First-principles data

hydrolytic cleavage of the silicon–germanium bond of the SiGe model compound Si(GeH3)2(OH)-GeH3 facilitated by aqueous H3PO4 (explicit solvation by 3 extra waters, 1 molar etchant, direct channel, not via an adduct) was studied in ωB97M-V/SMD//B3LYP-D4 (remark: this method missed its lab check), where its relative Gibbs energy of the pre-reactive complex (25 °C, separated reactants as zero) equals 10.2 kJ mol⁻¹, its ΔG‡(TS1) from separated reactants for Si–O formation, Si–Ge cleavage and H transfer at 25 °C equals 96.5 kJ mol⁻¹, its relative free energy of the post-cleavage intermediate carrying a new group on its center (25 °C, sum of isolated reactants set to zero) equals 82.3 kJ mol⁻¹, its ΔG(separated reactants → TS2) at 25 °C with 2 H transfers in TS2 equals 84.6 kJ mol⁻¹ and its Gibbs free energy of the product complex relative to the separated reactants at 25 °C equals -51.0 kJ mol⁻¹.
the loss of one Br atom from adsorbed SiH2Br2 to the Mo(111) surface, leaving SiH2Br* and Br* was studied in RPBE//rev-vdW-DF2 (remark: not checked against measurements), where its reaction energy for separately adsorbed reactants and products equals -2.83 eV.
Within DD-PBE0, H interstitial in amorphous In-Hf-O (In:Hf = 5:1) (over 18 sampled electron-trap-capable sites, E_C − E_F = 0 eV) (remark: a learned potential made the glass; not checked against measurements) is found to have a proportion of sites with equilibrium charge state +1 of 94 % and a proportion of sites with equilibrium charge state -1 of 6 %.
Within ωB97M-V/SMD//B3LYP-D4, the first intermediate in the aqueous oxidation of the Ge-Si bond of GeH2F-SiH3 (a cluster model of SiGe) by HO2⁻ (3 further explicit waters, etchant at 1 mol/L, multistep oxidation; at this point: adduct) is found to have a WBI(Ge–Si_leaving) of 0.97, an intrinsic atomic orbital partial charge on the central germanium atom of 0.69 e, a q_IAO(leaving Si) of 0.42 e and a Wiberg bond order of the new Ge–O bond of 0.24.
Within LAK on r2SCAN geometries, an O atom (bonded to 3 Ga; 2.86 Å from the defect) at an O vacancy holding one H (charge -1; as H on metal; the missing O was bonded to 1 In and 2 Ga; nearest metals Ga at 1.8 Å, Ga at 2.0 Å, In at 2.5 Å, Zn at 3.3 Å and Ga at 3.4 Å) in amorphous In-Ga-Zn oxide (In:Ga:Zn = 1:4:1) (remark: such values missed their lab check; a learned potential made the glass; it may ionize in a larger cell; metals trap two of the electrons, and in HSE06 such forms are almost never as stable as charge +1) is found to have a ¹⁷O quadrupole coupling constant (C_Q) of 5.12 MHz.
reconstructed clean C54-TiSi2(001) after adsorption of 7.7 Br per nm² (cell area 1.57 nm²) was studied in r2SCAN+rVV10 (remark: a rebuilt layer, which a real surface needn't reach), where its mean net atomic charge (Bader) of added Br with 1 Ti neighbors equals -0.53 e and its ⟨d(Br–Ti)⟩ for added Br bonded to 1 Ti equals 2.418 Å.
A carbon atom occupying a selenium lattice site (CSe) in zinc selenide (charge state -2) was studied in HSE06, where its isotropic on-site force constant of C equals 16.4 eV/Å².
Within r2SCAN, an O vacancy with added H near the interface of monoclinic HfO2(001) on amorphous SiO2 (2.5 Å into the monoclinic HfO2 from interface 1) (remark: one site in one model; shallow levels aren't counted; the passivant doesn't stay bonded at the defect; a nearby site is lower; a lower state of another sort isn't counted; includes a wider rearrangement of the stack; its depth differs with its charge) is found to have a favored charge state at E_F = E_V of monoclinic HfO2 of 3 e and a stable charge state for a Fermi level at the conduction band bottom of monoclinic HfO2 of -1 e.
Within optB88-vdW//rev-vdW-DF2, the reaction Ti(N(CH3)2)2Cl2* → Ti(N(CH3)2)Cl2* + N(CH3)2* on Al-terminated Al3Ti(110) precovered with 2.9 N(CH3)2 per nm² (1.4 nm² cell) (remark: the same calculation in rev-vdW-DF2 missed its lab check on clean surfaces' barriers; the layer rearranges into a higher form than its reference, and a lower one may exist) is found to have an activation energy (E_a) relative to the adsorbed reactant state of 1.04 eV, an apparent activation energy relative to the gas-phase reactant of 0.21 eV and a transition-state energy relative to that on the clean surface, both referenced to the gas phase of 1.78 eV.
O-adsorbed GaAs(110) (θ = 2.2 O/nm², initially adsorbate-free surface) (cell area 1.35 nm²) was studied in rev-vdW-DF2//r2SCAN+rVV10 (remark: a rebuilt layer, which a real surface needn't reach; r2SCAN+rVV10 missed its lab check on level shifts), where its vacuum potential energy step change from the unmodified surface, relative to the deep-slab potential equals -0.12 eV.
The reaction Ge-Ge + HF → Ge-F + H-Ge of one molecule with one Ge-Ge bond in non-crystalline GeSe (single site chosen for a low-energy TS: bond length 2.59 Å, Ge under attack bound to 2 Se and 1 Ge, departing Ge bound to 3 Se and 1 Ge with angles of 107°, 116° and 122° to that bond) was studied in r2SCAN+rVV10 (remark: this method missed its lab check on reaction energies; a learned potential made the glass), where its ΔG_rxn (25 °C, each gas at 1 bar) equals 0.12 eV, its ΔG_rxn (400 °C, each gas at 1 bar) equals 0.64 eV and its ΔG_rxn (900 °C, each gas at 1 bar) equals 1.30 eV.
Within r2SCAN, Ge on Se's site in MgZn3Se4 in P-43m (an ordered alloy) (remark: the spin is unsure) is found to have a number of unpaired electrons in the +1 charge state of 1, a number of unpaired electrons in the -1 charge state of 1 and a number of unpaired electrons in the -2 charge state of 0.0.
A gold interstitial defect (Au_i) in beta-silicon nitride (charge state +1, free-carrier scattering neglected, defect concentration 1 × 10²⁰ cm⁻³, directionally averaged) was studied in PBEsol (partly with r2SCAN force constants) + T-matrix and Boltzmann transport (remark: the same calculation in r2SCAN missed its lab check on dopants that give free carriers; the defect's scattering is probably a little low; this method makes the pure crystal's conductivity far too high), where its lattice thermal conductivity at 300 K with a boundary scattering length of 20 nm equals 21.0 W/(m K), its lattice thermal conductivity at 300 K with a boundary scattering length of 100 nm equals 47.1 W/(m K) and its lattice thermal conductivity at 300 K with a boundary scattering length of 1000 nm equals 77.9 W/(m K).
Within ωB97M-V//ωB97X-D3(BJ), gaseous WCl5(py) (name: pentachloro(pyridine)tungsten) is found to have a change in cation energy upon geometry optimization from the neutral structure of -0.21 eV and an anion relaxation energy (E_relaxed − E_neutral geometry) of -0.31 eV.
Within RPBE on rescaled rev-vdW-DF2 geometries, subsurface interstitial Cl under the Si/Ti-terminated Ti5Si3(0001) surface (2.1 Cl atoms/nm², most stable site up to 2.15 Å deep) (remark: the same calculation in rev-vdW-DF2 missed its lab check on pure metals; run without spin, though it may be magnetic) is found to have a solution energy E_sol of Cl relative to HCl(g) − ½ H2(g) (E_sol < 0 exothermic) of 0.23 eV and an energy relative to adsorbed Cl of 2.50 eV.
An H atom (of a hydroxyl; nearest O at 0.972 and 2.09 Å; its O has Ga at 1.89 Å (which has 4 O), Ga at 1.91 Å (5 O)) at interstitial H (charge -1; as a hydroxyl; nearest metals Ga at 2.5 Å, Ga at 2.6 Å, Ga at 2.8 Å, Ga at 3.0 Å and Ga at 3.2 Å) in amorphous In-Ga-O with In:Ga = 1:5 was studied in r2SCAN (remark: such values missed their lab check, which had only other elements; a learned potential made the glass; metals trap two of the electrons, and in HSE06 such forms are almost never as stable as charge +1; includes a lasting rearrangement of the glass), where its ²H C_Q equals 0.271 MHz and its electric-field-gradient (EFG) asymmetry η equals 0.09.
The titanium–lithium complex (TiAl–LiAl) in aluminum nitride (charge 0, spin 1/2, about Cs symmetry, nucleus: Ti with 4 N at 1.84 to 1.93 Å, part of the defect, 4.97 Å from the atom with the most spin) was studied in PBEsol on HSE06 geometries (remark: transition-metal guests' couplings missed their lab check), where its A_iso(⁴⁷Ti) equals -0.79 MHz and its dipolar hyperfine constant T for ⁴⁷Ti (A∥ = a_iso + 2T) equals -0.14 MHz.
Within HSE06, an O vacancy near the interface of orthorhombic Hf0.5Zr0.5O2(100) on amorphous Al2O3 (distance from interface 2 into o-Hf0.5Zr0.5O2: 4.6 Å, site bonded to 1 hafnium and 2 zirconium atoms) (remark: one site in one model; a metastable level; this method missed its lab check) is found to have an E(-1/-2) − E_V, with E_V of amorphous Al2O3 of 4.49 eV and a (-1/-2) charge transition level below the CBM of amorphous Al2O3 of 0.94 eV.
the hcp Ru(0001) / 4 atomic planes of bcc Nb(110) / hcp Ru(0001) junction (listed from the bottom up, matched at 11:9:11 surface cells, strained by up to 0.2%, each crystal's close-packed rows turned from the last one's by 5° then 5°) was studied in RPBE (remark: the same calculation in r2SCAN missed its lab check; an idealized interface), where its Nb/upper Ru interface work of adhesion equals 4.17 J m⁻².
Within HSE06, a hydrogen interstitial defect neighboring a vanadium atom occupying a silicon lattice site in 4H-silicon carbide in #186 (4H polytype, charge -2, spin 1, on the quasi-cubic site of Si, about Cs symmetry, nucleus: Si with 4 C at 1.83 to 1.90 Å, 3.16 Å from the atom with the most spin, mean of 3 alike) (remark: the isotropic part lacks core polarization) is found to have an isotropic part of the ²⁹Si hyperfine tensor of -14.5 MHz and a ²⁹Si anisotropic HFCC A_aniso (A∥ = A_iso + 2A_aniso) of -0.66 MHz.
a BaTiO3-based perovskite alloy with 1 Na on the Ba sublattice and 1 Nb on the Ti sublattice per 8 formula units (single quasirandom supercell, fully relaxed at zero pressure, R3m phase, pseudocubic lattice parameters a ≤ b ≤ c) was studied in LDA (remark: the same calculation in PBEsol on the r2SCAN+rVV10 structure missed its lab check), where its optical dielectric constant along the a axis equals 6.14, its high-frequency dielectric constant along b equals 6.14 and its high-frequency dielectric constant along c equals 6.14.
Within LAK on r2SCAN geometries, a Ga atom (bonded to 6 O; 3.89 Å from the defect) at interstitial H (charge -1; as H on metal; nearest metals In at 1.9 Å, In at 2.0 Å, In at 2.3 Å, Ga at 3.2 Å and In at 3.3 Å) in amorphous In-Ga oxide (In:Ga = 2:1) (remark: such values missed their lab check; a learned potential made the glass; usually not the lowest form at this charge) is found to have a ⁷¹Ga NMR quadrupolar coupling parameter C_Q of -22.2 MHz.
The reaction O-H* + O-Al(OH)2* → (O)2Al(OH)* + H2O (condensation; following O-H* + AlMe3 → O-AlMe2* + CH4 and then O-AlMe2* + H2O → O-AlMe(OH)* + CH4 and then O-AlMe(OH)* + H2O → O-Al(OH)2* + CH4; the grafted Al is bonded to one O and one OH of the surface) on amorphous SiO2 with 4.1 OH per nm² (1.45 nm² cell) was studied in HSE06-D3(BJ)//r2SCAN+rVV10 (remark: not checked against measurements; one patch of a glass that a learned potential made), where its energy of reaction including desorption of the gaseous product equals 1.50 eV, its best-site reaction energy to the separated products equals 1.25 eV, its surface reaction energy before desorption of the gaseous product equals 0.02 eV and its ΔE for desorption of the volatile product equals 1.48 eV.
A surface Cu atom (bonded to H and 9 Cu, and to Si of the adsorbate; 0.1 Å above the adsorbate-free surface's top heavy atom) beside the adsorbed product of the step SiH3(NiPr2) → SiH3* + NiPr2* on adsorbate-free Cu(111) (at a coverage of 1.14/nm²) was studied in r2SCAN+rVV10 (remark: the product may have lower forms), where its d(Cu–H) equals 1.79 Å, its shortest Cu–Cu bond length equals 2.50 Å, its largest bonded Cu–Cu distance equals 2.61 Å and its bond length between surface Cu and adsorbate Si equals 2.40 Å.
The band of the Mo-Cl stretch of Cl bonded to Mo (mixed with the In-O stretch of OH bonded to Ga and In; one mode per cell) at the reacting site before the step O-MoO2Cl* + H2O → O-MoO2(OH)* + HCl (earlier: MoO2Cl2 binds at O-H and loses Cl as HCl) on amorphous InGaZnO4 with 6.9 OH/nm² (simulation cell of 1.2 nm²) was studied in r2SCAN+rVV10 (remark: one small patch, and a learned potential made the glass; less sure, as it couples to atoms that were held), where its contribution of the assigned motion to the band equals 38 %.
A gold interstitial defect (Au_i) in indium phosphide (defects of charge +1 at 1 × 10²⁰ cm⁻³, no scattering by free electrons or holes) was studied in r2SCAN + T-matrix and Boltzmann transport (remark: this method missed its lab check on dopants that give free carriers; the defect's scattering is probably a little low), where its lattice thermal conductivity κ_L at 300 K with the defect modeled as a massless force-constant perturbation equals 20.4 W/(m K).
Ni on Zn's site in ZnTe in F-43m (net spin 2 μB at charge 0 and 1 μB at charge -1) was studied in HSE06, where its offset ΔQ of the potential energy curve minima for charge states 0 and -1 equals 2.88 amu^½ Å and its peak atomic displacement for the 0/-1 charge-state pair equals 0.12 Å.
Within r2SCAN, an O atom (bonded to 4 In; 3.09 Å from the defect) at an O vacancy (charge 0; the missing O was bonded to 3 In and 1 Zn; nearest metals In at 1.7 Å, Zn at 1.9 Å, In at 2.5 Å, In at 2.6 Å and In at 3.2 Å) in non-crystalline In–Ga–Zn oxide with [In]:[Ga]:[Zn] = 2:1:3 (remark: not checked against measurements; a learned potential made the glass; includes a lasting rearrangement of the glass; with the core hole its sign may differ) is found to have an initial-state contribution to the O 1s binding energy shift from the average over O atoms in the defect-free film of 0.17 eV and an O 1s BE shift (initial state only, same atom, defective minus pristine) of -0.06 eV.
CH3OH adsorbed on the (211) face of rhodium after preadsorption of 1.7 C5H4CH3 groups per nm² (A = 1.78 nm²) was studied in optB88-vdW//rev-vdW-DF2 (remark: the same calculation in rev-vdW-DF2 missed its lab check on clean surfaces; the layer has a lower arrangement that the search missed), where its adsorption energy (negative values indicate binding) equals -0.86 eV.
The reaction YCl* + 2 F* → YF2Cl(g) at the added Y atom (originally bonded to 6 F) on YF3(010) carrying one additional YF3 formula unit (cell area 1.66 nm²) was studied in rev-vdW-DF2//r2SCAN+rVV10 (remark: not checked against measurements), where its E_des of the etch product equals 2.96 eV.
Cleavage on the (0001) plane of Ti2AlN in P63/mmc (MAX-phase structure, cut between atomic planes 2.24 Å apart, with Ti outermost on one side and Al on the other) was studied in r2SCAN (remark: r2SCAN probably overstates the clean faces' magnetism), where its rigid-body separation energy E_sep at a crack opening of 1.05 Å equals 2.414 J m⁻², its rigid-body separation energy E_sep at a crack opening of 1.4 Å equals 3.214 J m⁻², its rigid-body separation energy E_sep at a crack opening of 1.9 Å equals 4.001 J m⁻², its rigid-body separation energy E_sep at a crack opening of 2.6 Å equals 4.458 J m⁻², its rigid-body separation energy E_sep at a crack opening of 3.6 Å equals 4.635 J m⁻² and its rigid separation energy in the large-separation limit equals 4.698 J m⁻².
The reaction In(OiPr)* + F* + iPrOH(g) → In(OiPr)2* + HF(g) at a top In atom (originally bonded to 3 O and 3 F) on F-terminated bixbyite In2O3(111) (3.4 F nm⁻²) (cell area 1.78 nm²) was studied in RPBE//r2SCAN+rVV10 (remark: not checked against measurements), where its reaction energy for uptake of the ligand equals 0.80 eV.